DFT results

| formula | system | method | remark | ⁶⁷Zn quadrupolar coupling constant C_Q [MHz] | asymmetry η_Q of the quadrupole coupling tensor |
|---|---|---|---|---|---|
| InGaZnO4 in a low-density amorphous state at 5.24 g/cm³ | Zn atom (bonded to 4 O; 3.86 Å from the defect) at an O vacancy holding one H (charge -1; as H on metal; the missing O was bonded to 1 In, 1 Ga and 1 Zn; nearest metals In at 1.5 Å, Ga at 1.7 Å, Zn at 1.9 Å, Zn at 3.4 Å and Zn at 3.4 Å) | r²SCAN | such values missed their lab check; a learned potential made the glass; metals trap two of the electrons, and in HSE06 such forms are almost never as stable as charge +1 | -22.3 | 0.54 |